ωB97M-V/C-PCM//B3LYP-D4 predicts that H2SO4-assisted hydrolysis of the Si–N bond in the silicon nitride cluster model Si(NH2)2F-NHSiH3 in aqueous solution (3 further explicit waters, etchant at 1 mol/L, its parts already together, associative path) (remark: this method missed its lab check; the change with temperature is unreliable; probably overstates the barrier, as another protonated group would leave first; ωB97M-V's Si-N barriers are far below those from measured etch rates) has a per-bond log10 TST rate (rate in s⁻¹) for 1 M preassociated etchant at T = 80 °C of -0.8 and a per-bond log10 TST rate (rate in s⁻¹) for 1 M preassociated etchant at T = 160 °C of 1.7.
r2SCAN-D4/SMD//B3LYP-D4 gives Ge-Si bond oxidation in SiGe (modeled as a GeH2(OH)-SiH3 cluster) by peracetic acid (PAA) in aqueous solution (3 further explicit waters, etchant at 1 mol/L, multistep oxidation) (remark: this method missed its lab check; the change with temperature is unreliable; ωB97M-V's barriers for Ge and SiGe are far above those from measured etch rates) a log10 k (Eyring, per bond, k in s⁻¹, 80 °C, 1 M etchant) of 1.4.